DFT (r2SCAN) predicts that PtIr₂O₆ [P2₁/c] has a magnetic moment per atom of 0.0 Bohr magnetons per atom. DFT (r2SCAN) gives W₃N₅ [P4/nmm] a magnetic moment per atom of 0.0 Bohr magnetons per atom. r2SCAN+U gives BaCoInO₄ [Pc] a magnetic moment per atom of 0.0 Bohr magnetons per atom. r2SCAN+rVV10 gives CoGeNS₂ [C2/m] a magnetic moment per atom of 0.0 Bohr magnetons per atom. DFT (r2SCAN) gives Ti₆Fe₇Zn₅ [P3̄m1] a magnetic moment per atom of 0.5 Bohr magnetons per atom. r2SCAN+U+rVV10 predicts that LaVF₇ [P2₁/c] (remark: the magnetic order is undecided) has a magnetic moment per atom of 0.1 Bohr magnetons per atom. r2SCAN+rVV10 gives CdGeN2 [I-42d] a magnetic moment per atom of 0.0 Bohr magnetons per atom. DFT (r2SCAN) predicts that Ti₄MoN₄ [I4/m] has a magnetic moment per atom of 0.0 Bohr magnetons per atom. DFT (r2SCAN) predicts that ScAl3O6 [Pbca] has a magnetic moment per atom of 0.0 Bohr magnetons per atom. DFT (r2SCAN) gives ZrTiMnFe₃ [R3m] a magnetic moment per atom of 1.2 Bohr magnetons per atom. DFT (r2SCAN) predicts that BaInAlSi [Cmcm] has a magnetic moment per atom of 0.0 Bohr magnetons per atom. r2SCAN+rVV10 predicts that Sr₂RhGa [R3m] has a magnetic moment per atom of 0.0 Bohr magnetons per atom. hybrid DFT (HSE06) gives Rb₂KNaTc₂O₃(PO₄)₂ [R3] a magnetic moment per atom of 0.0 Bohr magnetons per atom. r2SCAN+rVV10 predicts that Ru₂AgP₃ [Pm] has a magnetic moment per atom of 0.0 Bohr magnetons per atom. DFT (r2SCAN) gives K₂Ba₂SCl₄ [Cm] a magnetic moment per atom of 0.0 Bohr magnetons per atom. DFT (r2SCAN) predicts that Ta₃Mo₃C [Fd3̄m] has a magnetic moment per atom of 0.0 Bohr magnetons per atom. r2SCAN+rVV10 predicts that SrY₂ZnO₅ [P2₁/m] has a magnetic moment per atom of 0.0 Bohr magnetons per atom. DFT (r2SCAN) predicts that ZrMoBN [Cmcm] has a magnetic moment per atom of 0.0 Bohr magnetons per atom. DFT (r2SCAN) predicts that MnPdGe2 [P21/c] (remark: the magnetic order is undecided) has a magnetic moment per atom of 0.0 Bohr magnetons per atom. hybrid DFT (HSE06) gives AlVO4 [P3121] a magnetic moment per atom of 0.0 Bohr magnetons per atom. DFT (r2SCAN) gives MoNi₂Cu [Pmmm] a magnetic moment per atom of 0.0 Bohr magnetons per atom. r2SCAN+rVV10 predicts that Bi3InTe6 [R3m] has a magnetic moment per atom of 0.0 Bohr magnetons per atom. DFT (r2SCAN) gives Sr₇Ta₄V₂O₂₁ [R32] (remark: the magnetic order is undecided) a magnetic moment per atom of 0.1 Bohr magnetons per atom. DFT (r2SCAN) gives Y₂Fe₃Ru [R3̄m] a magnetic moment per atom of 1.2 Bohr magnetons per atom. DFT (r2SCAN) predicts that Pb₂IrO₄ [P4₂/mbc] has a magnetic moment per atom of 0.0 Bohr magnetons per atom. r2SCAN+rVV10 predicts that Mn₂Au₃Sb₃ [F4̄3m] (remark: the magnetic order is undecided) has a magnetic moment per atom of 1.2 Bohr magnetons per atom. r2SCAN+rVV10 gives Zn₂NiPtS₄ [P4₂nm] (remark: the magnetic order is undecided) a magnetic moment per atom of 0.0 Bohr magnetons per atom. r2SCANh predicts that LiFeS₂ [R3m] has a magnetic moment per atom of 0.0 Bohr magnetons per atom. DFT (r2SCAN) predicts that CsTaS₄ [Cm] has a magnetic moment per atom of 0.0 Bohr magnetons per atom. r2SCAN+U gives Li₃NiScVMo₂O₈ [C222] a magnetic moment per atom of 0.0 Bohr magnetons per atom. DFT (r2SCAN) gives PaN2 [Fm-3m] a magnetic moment per atom of 0.2 Bohr magnetons per atom. DFT (r2SCAN) predicts that LiFeRh₄Al₆ [P3̄m1] has a magnetic moment per atom of 0.0 Bohr magnetons per atom.